First-principles data

1. low-cristobalite SiO$_2$ (101) facet terminated by single silanols at 4.9/nm², C atom (in C7H9Ru; bonded to H, 2 C and Ru; one of 4 alike) of the adsorbed product of the step O-H* + Ru(EtCp)(dmpd) → O-Ru(EtCp)* + Hdmpd (dmpd = 2,4-dimethylpentadienyl), adsorption density 0.61 nm⁻²: r²SCAN+rVV10 (remark: the product may have lower forms) bond length C-H 1.08 Å, shortest bond length C-C 1.43 Å, longest bond length C-C 1.44 Å, bond length C-Ru 2.08 Å, height above the adsorbate-free surface's top heavy atom 1.8 Å